Computed values

BaNaSbS3 (space group No. 14) | r2SCAN+rVV10 | energy offset between the first and second valence bands: 0.04 eV
Hg2Fr3Cl2F5 (space group No. 139) | r2SCAN+rVV10 | energy offset between the first and second valence bands: 0.35 eV
AcLiOI2 (space group No. 129) | r2SCAN+rVV10 | energy offset between the first and second valence bands: 0.00 eV
C17H14BFN2O2 (space group No. 4) | r2SCAN+rVV10 | energy offset between the first and second valence bands: 0.23 eV
C15H10F5NO (space group No. 9) | r2SCAN+rVV10 | energy offset between the first and second valence bands: 0.00 eV
MgLiKBr4 (space group No. 11) | r2SCAN+rVV10 | energy offset between the first and second valence bands: 0.14 eV
C10H10N6 (space group No. 2) | r2SCAN+rVV10 | energy offset between the first and second valence bands: 0.01 eV
CsMgCl3·6H2O (space group C2/c) | DFT-r2SCAN | energy offset between the first and second valence bands: 0.00 eV
Lu5Y3O12 (space group I212121) | DFT-r2SCAN | energy offset between the first and second valence bands: 0.01 eV
C7H5AgN4 (space group No. 14) | r2SCAN+rVV10 | energy offset between the first and second valence bands: 0.00 eV
Au2TlRbI4 (space group No. 23) | r2SCAN+rVV10 | energy offset between the first and second valence bands: 0.15 eV
AgSrAs (space group No. 194) | DFT-r2SCAN | energy offset between the first and second valence bands: 0.00 eV
Ag2Cr2O7 (silver dichromate) (space group No. 12) | DFT-r2SCAN | energy offset between the first and second valence bands: 0.38 eV
Cu2ZnSiTe2Se2 (space group C2) | DFT-r2SCAN | energy offset between the first and second valence bands: 0.00 eV
Sn2Pd2ScYLi2 (space group No. 115) | DFT-r2SCAN | energy offset between the first and second valence bands: 0.22 eV
La5Si2BO13 (space group No. 6) | DFT-r2SCAN | energy offset between the first and second valence bands: 0.06 eV
RhLiSe2 (space group No. 164) | DFT-r2SCAN | energy offset between the first and second valence bands: 0.42 eV
Cs4As2O7 (space group C2) | DFT-r2SCAN | energy offset between the first and second valence bands: 0.01 eV
RbSbO2 (space group No. 15) | DFT-r2SCAN | energy offset between the first and second valence bands: 0.96 eV
HoSm3Li4Se8 (space group No. 166) | DFT-r2SCAN | energy offset between the first and second valence bands: 0.08 eV
CsTlCeBr6 (space group P-31c) | r2SCAN+rVV10 | energy offset between the first and second valence bands: 0.00 eV
Ag2CaBa2S4 (space group No. 12) | r2SCAN+rVV10 | energy offset between the first and second valence bands: 0.20 eV
C5H13Cl3N2Zn (space group No. 4) | r2SCAN+rVV10 | energy offset between the first and second valence bands: 0.00 eV
C15H11IO2S (space group No. 2) | r2SCAN+rVV10 | energy offset between the first and second valence bands: 0.01 eV
Rh2Na2GeSe6 (space group No. 12) | DFT-r2SCAN | energy offset between the first and second valence bands: 0.00 eV
Fr2HBr (space group No. 166) | r2SCAN+rVV10 | energy offset between the first and second valence bands: 1.75 eV
SnPdScLi (space group No. 216) | DFT-r2SCAN | energy offset between the first and second valence bands: 0.20 eV
SrZrO3 (space group Pnma) | DFT-r2SCAN | energy offset between the first and second valence bands: 0.00 eV
Rb2LiAuH4 (space group Fddd) | DFT-r2SCAN | energy offset between the first and second valence bands: 0.08 eV
KScS2O8 (space group No. 164) | DFT-r2SCAN | energy offset between the first and second valence bands: 0.00 eV
kyawthuite (BiSbO4) (space group C2/c) | DFT-r2SCAN | energy offset between the first and second valence bands: 0.10 eV
RbAg2VO4 (space group I-42m) | DFT-r2SCAN | energy offset between the first and second valence bands: 0.57 eV